DFT results

| crystal | case | theory | remark | result |
|---|---|---|---|---|
| amorphous InGaZnO4 | O atom (neighbours Ga at 1.84 Å (which has 4 O), Ga at 2.09 Å (5 O), Zn at 2.25 Å (5 O), In at 2.25 Å (6 O)), defect-free, quenched sample 1 | r²SCAN | not checked against measurements; a learned potential made the glass | initial-state O 1s binding energy relative to the average for oxygen in the defect-free film -0.18 eV |
| amorphous In-Ga-Zn oxide (In:Ga:Zn = 1:3:2) | O atom (bonded to 2 Ga and 1 Zn; 3.79 Å from the defect) at interstitial H (charge +1; as a hydroxyl; nearest metals Ga at 2.4 Å, Zn at 2.5 Å, Zn at 2.8 Å, Zn at 2.9 Å and Zn at 2.9 Å) | r²SCAN | not checked against measurements; a learned potential made the glass; without the cell's charged background, about 0.2 eV higher per unit of positive charge; with the core hole its sign may differ | initial-state O 1s binding energy relative to the average for oxygen in the defect-free film 0.72 eV; defect-induced initial-state shift in the O 1s binding energy of the same atom 0.19 eV |